CuPt-ordered In2PAs (space group R3m), (11-20) surface, 8.4 Å film by r2SCAN -> computed smallest direct gap 1.384 eV
ordered Ga₀.₅Al₀.₅Sb₀.₂₅As₀.₇₅ (space group No. 160) by PBE0 -> computed smallest direct gap 1.139 eV
HfTiO4 (space group P21), (001) surface, 15.1 Å film by LDA -> computed smallest direct gap 2.486 eV
ordered Ga₀.₅Al₀.₅Sb (space group No. 160) by HSE06@PBE -> computed smallest direct gap 0.929 eV
ordered AgCl₀.₅Br₀.₅ (space group No. 166) by PBE+D3(BJ) -> computed smallest direct gap 0.995 eV
(0 0 1) K₂Au₂GeSe₄ surface (space group No. 70), t_film = 11.8 Å by HSE06@PBE -> computed smallest direct gap 2.497 eV
(0 1 0) AgBiO₂ surface (space group No. 12), t_film = 5.3 Å by PBEsol -> computed smallest direct gap 1.316 eV
(112̄0) In₂BAs₃ surface (space group No. 156), t_film = 8.0 Å by PBE -> computed smallest direct gap 0.869 eV
antimony triselenide (Sb₂Se₃) (space group No. 62) by rev-vdW-DF2 -> computed smallest direct gap 0.794 eV [measured: smallest direct gap = 1.22 eV]
SbAsI₆ (space group No. 146), atomically thin sheet, 1L by PBE0@PBE -> computed smallest direct gap 3.504 eV
(0 0 1) beta-tin(II) telluride surface, t_film = 15.7 Å by SCAN -> computed smallest direct gap 0.201 eV [measured: bulk SnTe (NaCl type, Fm-3m): band gap = 0.18 eV (300 K)]
rock-salt cesium bromide by LDA -> computed smallest direct gap 4.356 eV [measured: CsBr (CsCl type, Pm-3m): band gap = 7.3 eV (mostly low-temperature values)]